MACE-MPA-0 (machine-learned potential) predicts that paramontroseite VO$_{2}$ (+2% equibiaxial strain in (001)) (remark: doubtful: it relaxed to a cell whose proportions differ from the given one's by over 8%) has an energy relative to the unstrained cell of 8.165 meV/atom and a mean in-plane stress, positive in tension of 5.733 GPa.
MACE-MPA-0 (machine-learned potential) gives Mg$_{2}$Zn$_{2}$S$_{3}$Te (Amm2) (under uniaxial strain of -1.2% in the [010] direction) an energy relative to the unstrained cell of 0.627 meV/atom and a uniaxial stress, positive in tension of -0.705 GPa.
SevenNet-l3i5 (machine-learned potential) predicts that B$_{4}$PAsSb$_{2}$ (I$\bar{4}$2m) (+3% equibiaxial strain in (001)) has an energy relative to the unstrained cell of 17.60 meV/atom and a mean in-plane stress, positive in tension of 6.083 GPa.
non-SCC DFTB (tight binding) gives SiO$_{2}$ (Ibam) (-3.6% biaxial strain in (010), no Poisson relaxation) an energy relative to the unstrained cell of 9.208 meV/atom and a mean in-plane stress, positive in tension of -3.261 GPa.
EAM (force field) predicts that L12 PtPd$_{3}$ (Pm$\bar{3}$m) (-2% equibiaxial strain in (001)) has an energy relative to the unstrained cell of 7.598 meV/atom and a mean in-plane stress, positive in tension of -4.269 GPa.
WC predicts that wurtzite BeO (under uniaxial strain of -2.25% in the [0001] direction) has an energy relative to the unstrained cell of 5.090 meV/atom and a uniaxial stress, positive in tension of -10.05 GPa.
r2SCAN predicts that wurtzite CdS (P63mc) (-1% uniaxial strain along [11-20]) has an energy relative to the unstrained cell of 0.440 meV/atom and a uniaxial stress, positive in tension of -0.481 GPa.
LDA predicts that SrHgSi (P63/mmc) (+1.6% uniaxial strain along [0001]) has an energy relative to the unstrained cell of 1.250 meV/atom and a uniaxial stress, positive in tension of 1.048 GPa.
PBEsol+D3 gives chalcopyrite CuInTe$_{2}$ (-1% equibiaxial strain in (110)) an energy relative to the unstrained cell of 1.772 meV/atom and a mean in-plane stress, positive in tension of -0.946 GPa.
PET-MAD-S 1.6 (machine-learned potential) gives InAlPSb (R3m) (-3.6% biaxial strain in the (0001) plane, other dimensions held) an energy relative to the unstrained cell of 29.93 meV/atom and a mean in-plane stress, positive in tension of -5.267 GPa.
r2SCAN+D3(BJ) predicts that Zn2SeTe (P-4m2) (+0.5% uniaxial strain along [001]) has an energy relative to the unstrained cell of 0.102 meV/atom and a uniaxial stress, positive in tension of 0.211 GPa.
r2SCAN gives KAgF$_{2}$ (P6$_{3}$/mmc) (+3% equibiaxial strain in (11$\bar{2}$0)) an energy relative to the unstrained cell of 5.539 meV/atom and a mean in-plane stress, positive in tension of 1.861 GPa.
r2SCAN+rVV10 gives ZnPbP2 (I-42d) (+2% biaxial strain in the (001) plane) an energy relative to the unstrained cell of 5.564 meV/atom and a mean in-plane stress, positive in tension of 1.825 GPa.
rigid-ion Morse (force field) predicts that rock-salt ZnO (Fm$\bar{3}$m) (under uniaxial strain of -0.5% in the [111] direction) has an energy relative to the unstrained cell of 0.215 meV/atom and a uniaxial stress, positive in tension of -1.520 GPa.
PET-OMat-S (machine-learned potential) gives Cd$_{3}$HgTe$_{4}$ (R3m) (under uniaxial strain of +1.5% in the [1$\bar{1}$00] direction) an energy relative to the unstrained cell of 0.935 meV/atom and a uniaxial stress, positive in tension of 0.558 GPa.
r2SCAN predicts that Tl$_{2}$HSeBr (P2$_{1}$/m) (+2.4% biaxial strain in (001), no Poisson relaxation) has an energy relative to the unstrained cell of 3.050 meV/atom and a mean in-plane stress, positive in tension of 0.668 GPa.
WC predicts that wurtzite ZnTe (P63mc) (+3.6% shear strain between [11-20] and [0001]) has an energy relative to the unstrained cell of 2.203 meV/atom and a shear stress of 0.691 GPa.
r2SCAN predicts that AgInTe2O8 (C2/m) (+3% biaxial strain in the (001) plane, other dimensions held) has an energy relative to the unstrained cell of 10.04 meV/atom and a mean in-plane stress, positive in tension of 3.210 GPa.
r2SCAN gives CsAcTeSe (R3m) (under uniaxial strain of +1% in the [11$\bar{2}$0] direction) an energy relative to the unstrained cell of 0.509 meV/atom and a uniaxial stress, positive in tension of 0.381 GPa.
PBEsol predicts that wurtzite InN (P63mc) (-0.8% uniaxial strain along [11-20]) has an energy relative to the unstrained cell of 0.508 meV/atom and a uniaxial stress, positive in tension of -1.197 GPa.
PBEsol gives Pb$_{5}$Se$_{4}$Te (C2/m) (under uniaxial strain of +0.75% in the [001] direction) an energy relative to the unstrained cell of 0.231 meV/atom and a uniaxial stress, positive in tension of 0.339 GPa.
rVV10 gives BiTeF (P3m1) (under uniaxial strain of +1.6% in the [11$\bar{2}$0] direction) an energy relative to the unstrained cell of 1.098 meV/atom and a uniaxial stress, positive in tension of 0.842 GPa.
PBEsol gives PbTiF$_{6}$ (Fm$\bar{3}$m) (ε = +3% along [001], all other strain components zero) an energy relative to the unstrained cell of 6.376 meV/atom and a uniaxial stress, positive in tension of 3.079 GPa.
r2SCAN gives delafossite CuGaO$_{2}$ (R$\bar{3}$m) (under uniaxial strain of +1.6% in the [0001] direction) an energy relative to the unstrained cell of 3.857 meV/atom and a uniaxial stress, positive in tension of 7.084 GPa.
LDA predicts that Sc4Se3SCl4 (Fmm2) (-2% biaxial strain in the (001) plane) has an energy relative to the unstrained cell of 8.708 meV/atom and a mean in-plane stress, positive in tension of -3.186 GPa.
LDA predicts that LiNbO$_{2}$ (P6$_{3}$/mmc) (+0.8% equibiaxial strain in (11$\bar{2}$0)) has an energy relative to the unstrained cell of 1.385 meV/atom and a mean in-plane stress, positive in tension of 2.928 GPa.
r2SCAN gives In$_{4}$GaP$_{3}$Sb$_{2}$ (R3m) (-0.8% equibiaxial strain in (11$\bar{2}$0)) an energy relative to the unstrained cell of 1.081 meV/atom and a mean in-plane stress, positive in tension of -0.845 GPa.
PBEsol predicts that 9R-BaSiO$_{3}$ (ε = -4.5% along [1$\bar{1}$00], all other strain components zero) has an energy relative to the unstrained cell of 22.54 meV/atom and a uniaxial stress, positive in tension of -14.54 GPa.
optB88-vdW gives SSeSn4Te2 (R3m) (+3.6% (11-20) biaxial strain, out-of-plane dimension fixed) (remark: doubtful: the cells may differ in a second way, such as a distortion that only some of them made, so their differences needn't come from the stated change) an energy relative to the unstrained cell of 16.06 meV/atom.
r2SCAN+D4 gives LiH (R3m) (-3% equibiaxial strain in (0001)) an energy relative to the unstrained cell of 5.382 meV/atom and a mean in-plane stress, positive in tension of -3.797 GPa.
PET-MAD-S 1.6 (machine-learned potential) predicts that In$_{5}$N$_{2}$P$_{2}$As (R3m) (+1.6% equibiaxial strain in (0001)) has an energy relative to the unstrained cell of 4.854 meV/atom and a mean in-plane stress, positive in tension of 2.231 GPa.
GFN1-xTB (tight binding) gives Al$_{4}$PAs$_{3}$ (Pmm2) (under uniaxial strain of -1.5% in the [001] direction) an energy relative to the unstrained cell of 0.783 meV/atom and a uniaxial stress, positive in tension of -0.756 GPa.